Simulation summary

[phonons alone in PBEsol, at 300 K] YCu2Si2 (I4/mmm): mean free path of electrons at 300 K = 17.8 nm